r2SCAN predicts that YMg₃Hf₁₂C₄N₁₂ (Fmm2, #42) has a shear modulus of 188 GPa and a Young's modulus of 448 GPa.
r2SCAN+rVV10 gives Cd₆Sn₅As₁₂ (I-43m, #217) a shear modulus of 22 GPa and a Young's modulus of 58 GPa.
r2SCAN+rVV10 gives PdBi₄ (P4/mmm, #123) a shear modulus of 9 GPa and a Young's modulus of 24 GPa.
r2SCAN+rVV10 predicts that Th₂SnN₂ (I4/mmm, #139) has a shear modulus of 34 GPa and a Young's modulus of 86 GPa.
r2SCAN+U gives KGaV₂O₇ (P2₁/c, #14) a shear modulus of 37 GPa and a Young's modulus of 95 GPa.
r2SCAN+U gives Cu2O3 (Fdd2) a shear modulus of 54 GPa and a Young's modulus of 141 GPa.
PBEsol predicts that Cu₃AgP₈ (P2₁/c, #14) has a shear modulus of 49 GPa and a Young's modulus of 125 GPa.
PBEsol predicts that LiGaTi₂O₆ (Cm, #8) has a shear modulus of 49 GPa and a Young's modulus of 129 GPa.
r2SCAN+rVV10 predicts that Li4LuMgP3 (R3m) has a shear modulus of 53 GPa and a Young's modulus of 125 GPa.
r2SCAN predicts that Hf₂SnO₆ (Pbcn, #60) has a shear modulus of 86 GPa and a Young's modulus of 226 GPa.
r2SCAN+rVV10 predicts that GeH (P-3m1) has a shear modulus of 19 GPa and a Young's modulus of 45 GPa.
r2SCAN gives Ba₂HfNbO₆ (Fm-3m, #225) a shear modulus of 95 GPa and a Young's modulus of 241 GPa.